Simulation summary

compound; case; method; remark; result
(001) face of silicon (2×1 structure, rest of the surface covered with H); band of the rock of NH2 bonded to Ge (one mode per cell) at the reacting site after the step NH3(g) → NH2* + H* (at the two atoms of one dimer (bare Ge and bare Ge)), 2.4 nm² supercell; rev-vdW-DF2; the product may have lower forms; harmonic frequency ω 856 cm^-1
alpha-cristobalite SiO2(101) with mixed OSiMe3/OH termination (2.4 and 2.4 groups/nm², respectively); band of the O-H stretch of weakly hydrogen-bonded OH bonded to Si (one mode per cell), 1.6 nm² supercell; PBEsol; "such values missed their lab check in r2SCAN+rVV10; one of several forms of this termination"; harmonic frequency ω 3683 cm^-1
hydroxylated α-Al2O3(0001), with 15.3 bridging OH per nm²; "band of the bend of OH bonded to two Al (mixed with the bend of OH bonded to two Al and Hf; the 3rd highest in wavenumber of 4 such; 5 modes per cell) at the reacting site after the step O-H* + O-HfCl3* → (O)2HfCl2* + HCl (earlier: HfCl4 binds at O-H and loses Cl as HCl), 1.4 nm² cell"; PBEsol; "such values missed their lab check in r2SCAN+rVV10; the product may have lower forms; less sure, as it couples to atoms that were held"; mean harmonic wavenumber weighted by IR intensity 805 cm^-1
β-Si3N4(0001) with NH2 and NH coverages of 6.0 and 6.0 nm⁻²; "band of the rock of CH3 bonded to N (mixed with the antisymmetric deformation of CH3 bonded to N; the highest in wavenumber of 4 such; one mode per cell) at the reacting site after the step N-H* + SiMe3(NMe2) → N-SiMe2(NMe2)* + CH4, 1.5 nm² supercell"; rev-vdW-DF2; "such values missed their lab check in r2SCAN+rVV10; the product may have lower forms"; harmonic frequency ω 1251 cm^-1